With HSE, we obtain for a (111) slab of B2 BaSe (outermost layer a half-occupied layer of Ba, subsurface Se, from the bulk band edges) an EA of 1.90 eV. Experiment gives BaSe (cubic, Fm-3m) an electron affinity of 0.95 eV (298 K).

Calculations on cadmium-vacancy-assisted migration of cadmium-site indium in zinc blende CdTe (charge state -1) with r²SCAN (remark: this method missed its lab check) yield a 3D migration barrier of 1.29 eV.

Calculations on a (100) slab of Gd<sub>3</sub>Zn<sub>11</sub> (space group Immm, #71) (outermost layer Gd<sub>3</sub>Zn<sub>11</sub>, subsurface Gd<sub>3</sub>Zn<sub>11</sub>) with r²SCAN yield a μ<sub>loc</sub> (topmost Gd atoms) of 7.27 μ_B.

Calculations on N on S's site in Au3SbS3 (space group R3c) (in the growth that favours it most) with r2SCAN with HSE06 band edges yield a charge-state +1 formation energy (E<sub>F</sub> at the VB maximum) of 3.82 eV, a charge-state 0 formation energy (E<sub>F</sub> at the VB maximum) of 3.40 eV, a charge-state -1 formation energy (E<sub>F</sub> at the VB maximum) of 4.23 eV and a charge-state -3 formation energy (E<sub>F</sub> at the VB maximum) of 8.54 eV.

With r2SCAN+U, we obtain for a statistically disordered mixed crystal of V<sub>0.75</sub>Ti<sub>0.25</sub>O<sub>2</sub> (space group Pmma, #51) (remark: The cell didn't keep the structure that is given, since the atoms of one kind of site moved 0.11 Å together, so its values are those of a distorted form) a cell volume per atom of 10.0 Å^3/atom.

Calculations on Mg on Li's site in Li4SrP2 (space group R-3m) (site 6c at 0 0 0.14, in the growth that favours it most) with r2SCAN with HSE06 band edges yield a formation energy for E<sub>F</sub> in the middle of the band gap of -0.18 eV.

Calculations on the (01-18) surface of CaAl2O(BO3)2 (space group R-3c) (ending in O over Al, O and O) with r²SCAN yield an outward shift δz of outer O atoms with respect to mid-slab of 0.11 Å.

Calculations on substitutional chlorine on the oxygen site in BaMo<sub>3</sub>O<sub>10</sub> (space group P2<sub>1</sub>/c, #14) (atomic position 4e: 0.43, 0.64, 0.92) with r2SCAN with HSE06 band edges (remark: further charges may be stable) yield an E(0/+) - E<sub>VBM</sub> of 3.16 eV and a donor ionization energy (0/+) of 0.60 eV.